DFT results

* BaAlAs2O8 [P-3m1]: PBEsol ΔH_f -1.89 eV per atom
* MgHf2Ni2, (100) surface slab, about 7 Å thick (on the ordered crystal's own axes): PBEsol near-Fermi-level density of states (DOS, window half-width ≈ 0.2 eV) 0.805 states/eV per atom
* orthorhombic Hg3Zn2SeTe4 [Imm2]: PET-OMAD-S (machine-learned potential) cell volume per atom 30.6 Å^3/atom
* orthorhombic ordered Rb0.5Na2.5As [Immm]: PBEsol cell volume per atom 31.4 Å^3/atom
* CaMgScIn [F-43m], Hf substituting for Sc, 1 in 8: HISS near-Fermi-level density of states (DOS, window half-width ≈ 0.4 eV) 0.478 states/eV per atom
* Hg3Zn5Te8 [Cm], neutral Hg vacancy (site 2 of 2), 32-atom cell: optPBE-vdW theoretical largest energy gap near the Fermi level 0.396 eV, theoretical energy separation between the highest filled and lowest empty states 0.000 eV
* monoclinic Ni5Co3Cu3 [Cm]: r2SCAN near-Fermi-level density of states (DOS, window half-width ≈ 0.4 eV) 0.872 states/eV per atom, spin polarization near the Fermi level -67.44 %, maximum site-projected spin moment 2.000 μ_B
* antifluorite Mg2C, W atom occupying a Mg lattice site (WMg), 1 in 32: r2SCAN (remark: doubtful: the moment doesn't fit the electron count, so bands are partly filled on this k-mesh) net magnetic moment of the simulation cell (spin only) 2.9 μ_B, maximum site-projected spin moment 0.939 μ_B
* tetragonal Zr5C2N3 [I4/mmm], (110) surface plane, 9.2 Å film: r2SCAN+rVV10 surface formation energy 1.81 J/m²
* Ca8Mg2Rh, (001) surface slab, about 13 Å thick (on the ordered crystal's own axes): PBEsol workfunction 2.94 eV
* triclinic AuCuSn3 [P-1], (100) surface plane, 7.7 Å film: r2SCAN (remark: doubtful) near-Fermi-level density of states (DOS, window half-width ≈ 0.2 eV) 0.334 states/eV per atom
* orthorhombic ordered Mg0.5Hg0.5S [Pna21], (100) surface plane, 3.5 Å film: HSE06 theoretical minimum direct energy gap 3.091 eV